Computed values

| crystal | case | theory | remark | result |
|---|---|---|---|---|
| bare β-Si3N4(0001) | O atom (bonded to C, and to Si of the surface; O-C 1.34 Å, O-surface Si 1.65 Å) of intact adsorbed dicobalt hexacarbonyl tert-butylacetylene, coverage 0.67 per nm² | PBEsol ΔSCF on r2SCAN+rVV10 geometries | its lab check passed, but had no case like this; the surface is metastable, as it has a lower form; partly dissociated, with a bond stretched by over 18%; at best metastable, as a reacted form is lower; a bond of the surface opens | binding energy Eb of the oxygen 1s level with respect to the vacuum level of the surface without adsorbates (calibrated to one measured line) 538.41 eV |
| α-cristobalite SiO2(101) with 4.9 Q³ silanols/nm² | O atom (in C4FeO4; bonded to C; O-C 1.15 Å; one of 2 alike) of the adsorbed product of the step Fe(CO)5 → Fe(CO)4* + CO, coverage 0.61 per nm² | r2SCAN ΔSCF on r2SCAN+rVV10 geometries | its lab check passed, but had no case like this; the product may have lower forms; less sure, as electrons probably drifted into a level that the hole pulls down | binding energy Eb of the oxygen 1s level with respect to the vacuum level of the surface without adsorbates (calibrated to one measured line) 538.56 eV; binding energy offset of the oxygen 1s photoemission peak from the substrate's own peak 0.59 eV; core-hole screening contribution to the O 1s BE shift relative to the substrate signal -0.46 eV |
| clean monoclinic ZrO2(-111) slab | surface O atom (bonded to 2 Zr, and to Ge of the adsorbate; 0.1 Å above the adsorbate-free surface's top heavy atom) beside reacted GeCl4 (split into Cl3Ge (on O and Zr) and Cl (on Zr)), coverage 0.75 per nm² | r2SCAN ΔSCF on r2SCAN+rVV10 geometries | its lab check passed, but had no case like this; other products may be lower | binding energy Eb of the oxygen 1s level with respect to the vacuum level of the surface without adsorbates (calibrated to one measured line) 536.52 eV; binding energy offset of the oxygen 1s photoemission peak from the substrate's own peak 1.37 eV; O 1s initial-state shift vs. the substrate line 0.93 eV; core-hole screening contribution to the O 1s BE shift relative to the substrate signal 0.44 eV |
| Ir(111) slab with a p(2×2) array of O adatoms in threefold fcc positions (¼ monolayer) | O atom (in CO; bonded to C; one of 2 alike) of reacted Cr(CO)6 (split into C4CrO4 (on Ir), CO2 (with O from the slab, with no bond to the surface) and CO (on Ir)), coverage 0.98 per nm² | PBEsol ΔSCF on r2SCAN+rVV10 geometries | its lab check passed, but had no case like this; other products may be lower | O 1s core-level binding energy (CLBE, Fermi-level reference, aligned to one measured peak) 531.94 eV |
| p(2×1)-O/Mo(110) (0.5 ML, threefold hollow) | O atom (in C12H27HfO3; bonded to C and Hf; one of 3 alike) of reacted Hf(OtBu)4 (split into C12H27HfO3 (on O) and C4H9O (on Mo)), coverage 0.55 per nm² | RPBE ΔSCF on r2SCAN+rVV10 geometries | its lab check passed, but had no case like this; other products may be lower | O 1s core-level binding energy (CLBE, Fermi-level reference, aligned to one measured peak) 530.85 eV |
| pristine β-Ga2O3(010) | O atom (in ClMoO2; bonded to Mo, and to Ga of the surface) of reacted MoO2Cl2 (split into ClMoO2 (on Ga and O) and Cl (on Ga)), coverage 0.73 per nm² | PBEsol ΔSCF on r2SCAN+rVV10 geometries | its lab check passed, but had no case like this; the surface is metastable, as it has a lower form; other products may be lower | binding energy Eb of the oxygen 1s level with respect to the vacuum level of the surface without adsorbates (calibrated to one measured line) 537.06 eV; binding energy offset of the oxygen 1s photoemission peak from the substrate's own peak 0.63 eV |
| bare Si0.5Ge0.5(100) slab with surface dimers buckled in a p(2 × 2) pattern | O atom (in O3Ru; bonded to Ru, and to Si of the surface) of reacted RuO4 (split into ORu (on Ge and Si), 2 × O (on Ge and Si) and O (on Si)), coverage 0.82 per nm² | PBEsol ΔSCF on r2SCAN+rVV10 geometries | its lab check passed, but had no case like this; one random arrangement of the alloy; other products may be lower | binding energy Eb of the oxygen 1s level with respect to the vacuum level of the surface without adsorbates (calibrated to one measured line) 534.35 eV |
| hydroxylated bixbyite In2O3(111) substrate with 3.4 × 10¹⁴ bridging OH groups/cm² | surface O atom (bonded to H and In, and to Ga of the adsorbate; 0.8 Å above the adsorbate-free surface's top heavy atom) beside the adsorbed product of the step O-GaMe2* + H2O → O-GaMe(OH)* + CH4 (earlier: GaMe3 binds at O-H and loses Me as CH4), coverage 0.56 per nm² | PBEsol ΔSCF on r2SCAN+rVV10 geometries | its lab check passed, but had no case like this; the product may have lower forms | binding energy Eb of the oxygen 1s level with respect to the vacuum level of the surface without adsorbates (calibrated to one measured line) 536.07 eV; binding energy offset of the oxygen 1s photoemission peak from the substrate's own peak 2.01 eV |
| F/a-HfO2 at 6.7 F atoms nm⁻² | O atom (bonded to N, and to Hf of the surface) of intact adsorbed N2O, coverage 0.84 per nm² | PBEsol ΔSCF on r2SCAN+rVV10 geometries | its lab check passed, but had no case like this; one small patch, and a learned potential made the glass; the surface is metastable, as it has a lower form | binding energy Eb of the oxygen 1s level with respect to the vacuum level of the surface without adsorbates (calibrated to one measured line) 541.66 eV; binding energy offset of the oxygen 1s photoemission peak from the substrate's own peak 5.88 eV |
| clean (111) surface of Cu2O | O atom (bonded to H and C, and to Cu of the surface; donating an H bond to O) of intact adsorbed iPrOH, coverage 0.81 per nm² | r2SCAN ΔSCF on r2SCAN+rVV10 geometries | its lab check passed, but had no case like this; another termination may be more stable; the surface is metastable, as it has a lower form; includes a rearrangement of the slab | binding energy Eb of the oxygen 1s level with respect to the vacuum level of the surface without adsorbates (calibrated to one measured line) 538.58 eV; binding energy offset of the oxygen 1s photoemission peak from the substrate's own peak 2.85 eV; O 1s initial-state shift vs. the substrate line 1.05 eV; core-hole screening contribution to the O 1s BE shift relative to the substrate signal 1.80 eV |
| bare θ-TaN(0001), ending in Ta | O atom (bonded to 3 Ta of the surface) of reacted HCOOH (split into CH2O (on Ta) and O (on Ta)), coverage 1.12 per nm² | PBEsol ΔSCF on r2SCAN+rVV10 geometries | its lab check passed, but had no case like this; the surface is metastable, as it has a lower form; other products may be lower | O 1s core-level binding energy (CLBE, Fermi-level reference, aligned to one measured peak) 530.71 eV |
| (0001) face of wurtzite-structure ZnO after hydroxylation, carrying 5.6 OH bridges per nm² | surface O atom (bonded to 2 H and Zn; donating an H bond to Cl, donating an H bond to O; 0.7 Å above the adsorbate-free surface's top heavy atom) beside reacted SiHCl3 (split into Cl2HSi (on O) and Cl (on Zn)), coverage 0.92 per nm² | r2SCAN ΔSCF on r2SCAN+rVV10 geometries | its lab check passed, but had no case like this; the slab has an unscreened polarization field; the slab's own field lowers the top's lines by roughly 0.2 eV against the substrate's; other products may be lower | binding energy Eb of the oxygen 1s level with respect to the vacuum level of the surface without adsorbates (calibrated to one measured line) 536.33 eV; binding energy offset of the oxygen 1s photoemission peak from the substrate's own peak 3.05 eV; O 1s initial-state shift vs. the substrate line 1.21 eV |